DFT results

## cation-deficient rocksalt GaN with 12.5% Ge and 4.17% compensating vacancies on the cation sublattice, no applied stress, one SQS realization with cell contents Ga40Ge6N48
r2SCAN+rVV10 results
cell volume per cation: 18.65 Å3

## chlorine interstitial in melt-quenched amorphous InGaZnO4 (270 K/ps), charge -1, as a chloride ion, with Cl bonded to Zn at 2.39 Å, In at 2.53 Å, Ga at 2.57 Å
r²SCAN results
remark: a learned potential made the glass
highest harmonic vibrational frequency of the defect atoms (host fixed): 288 cm^-1
net atomic charge of that Cl from Bader analysis: -0.65 e